{"formula": "ZnTa₄S₈", "sg": "F4̄3m, #216", "xc": "r2SCAN meta-GGA", "main component Vzz of the EFG tensor at Zn [×10²¹ V/m²]": 0.00, "main component Vzz of the EFG tensor at Ta [×10²¹ V/m²]": 4.44, "quadrupole asymmetry parameter for tantalum": 0.00, "Ta NQCC (absolute value) [MHz]": 340, "highest NQR transition frequency for Ta [MHz]": 72.9}
{"formula": "Pb₄TeBr₆", "sg": "Cm, #8", "xc": "r2SCAN+rVV10", "mean Bader effective charge QB of Pb [e]": 1.12, "mean Bader effective charge QB of Te [e]": -0.70, "mean Bader effective charge QB of Br [e]": -0.63}